Computed values

r2SCAN+U gives BiMn(BO3)2 (space group P-1) a rigidity modulus of 61.5 GPa, an elastic modulus of 162 GPa, a transverse contraction ratio of 0.32, a D_calc of 5.82 g/cc, a bulk modulus (K) of 139 GPa and a universal anisotropy factor AU of 1.3.

DFT-r2SCAN gives Hf2SiP3 (space group P-4m2, tetragonal) a free-carrier plasma frequency of 4.11 eV, a √⟨v_F²⟩ of 6.72 ×10⁵ m/s, a ρλ of 21.1 ×10⁻¹⁶ Ω m², a minimum plasma energy ħω_p of 1.91 eV, a max. plasma freq. of 4.84 eV and a ρλ product along the best axis of 15.6 ×10⁻¹⁶ Ω m².

DFT-r2SCAN predicts that ZrCuGe2 (space group P4/nmm, tetragonal) has a zz component of the Zr electric-field-gradient tensor in its principal axis system of -0.12 ×10²¹ V/m², an EFG asymmetry (Zr) of 0.00, a magnitude of the Zr quadrupole coupling constant of 0.494 MHz, a highest Zr NQR frequency of 0.148 MHz, a zz component of the Cu electric-field-gradient tensor in its principal axis system of 0.98 ×10²¹ V/m² and an EFG asymmetry (Cu) of 0.00.

DFT-r2SCAN gives Ir2ZnSi (space group Cmcm, orthorhombic) a reflectance at 450 nm of 47 %, a reflectance at 550 nm of 49 %, a reflectance at 633 nm of 49 % and a reflectance at 650 nm of 49 %.

DFT-r2SCAN predicts that Ti4MnPd3 (space group P4/mmm, tetragonal) has a number of electrons in occupied 3d states per Ti atom of 2.8, an occupied Ti 3d band center relative to the Fermi level of -2.02 eV, a number of electrons in occupied 3d states per Mn atom of 6.0, an occupied Mn 3d band center relative to the Fermi level of -1.75 eV, a number of electrons in occupied 4d states per Pd atom of 9.2 and an occupied Pd 4d band center relative to the Fermi level of -3.90 eV.

DFT-r2SCAN predicts that CrNi2Pt3 (space group Cmmm) has a density of states at the Fermi level with spin-orbit coupling of 0.99 per eV per atom and an atomization energy per atom with SOC of 4.90 eV atom⁻¹.

r2SCAN+rVV10 predicts that Y6CoSb2 (space group P-62m, hexagonal) has a free-carrier plasma frequency of 1.89 eV, a √⟨v_F²⟩ of 2.59 ×10⁵ m/s, a ρλ of 40.0 ×10⁻¹⁶ Ω m², a minimum plasma energy ħω_p of 1.29 eV, a max. plasma freq. of 2.72 eV and a ρλ product along the best axis of 21.2 ×10⁻¹⁶ Ω m².

DFT-r2SCAN gives SrYAgF6 (space group P-31c, trigonal) a zz component of the Y electric-field-gradient tensor in its principal axis system of 2.47 ×10²¹ V/m², an EFG asymmetry (Y) of 0.00, a zz component of the F electric-field-gradient tensor in its principal axis system of -2.73 ×10²¹ V/m² and an EFG asymmetry (F) of 0.60.

DFT-r2SCAN gives CaAg2ZrF8 (space group Pmmm, orthorhombic) a CBM effective mass of 0.68 mₑ.

DFT-r2SCAN gives Li13Si4 (space group Pbam) a bulk elastic modulus of 33 GPa.

DFT-r2SCAN predicts that BaPdPtAu3 (space group P-6m2, hexagonal) has an avg. Bader vol. (Ba) of 24.2 Å^3, an avg. Bader vol. (Pd) of 17.7 Å^3, an avg. Bader vol. (Pt) of 20.5 Å^3 and an avg. Bader vol. (Au) of 21.0 Å^3.

DFT-HSE06 gives K2BiF5 (space group Pnma) a calculated Eg of 6.19 eV.

r2SCAN+rVV10 gives K2InI3 (space group Immm) a number of electrons in occupied 3p states per K atom of 6.0, a K 3p-band center vs. VBM (occupied states) of -13.60 eV, a number of electrons in occupied 5s states per In atom of 2.0, an In 5s-band center vs. VBM (occupied states) of -2.82 eV, a number of electrons in occupied 5p states per In atom of 1.0 and a number of electrons in occupied 5p states per I atom of 5.6.

DFT-r2SCAN predicts that MgRhAsO6 (space group P-31c, trigonal) has a B/G of 1.81, a longitudinal elastic wave velocity (vl) of 6.88 km/s, a transverse sound velocity of 3.88 km/s, a mean acoustic wave velocity of 4.32 km/s, a Debye characteristic temperature of 589 K and a minimum lattice thermal conductivity of 1.7 W/(m K).

DFT-r2SCAN predicts that YZn4 (space group Cmcm, orthorhombic) has an imaginary part of the dielectric constant due to interband transitions at 3 eV of 13 and an imaginary part of the dielectric constant due to interband transitions at 5 eV of 8.0.

DFT-r2SCAN predicts that Ti2FeIr2CuAl2 (space group P-4m2, tetragonal) has a Néel point of 496 K, a mean-field ordering temperature of 640 K, a Weiss constant θ of 182 K, a magnon energy bandwidth of 477 meV and a maximum magnon velocity v_max of 83 km/s.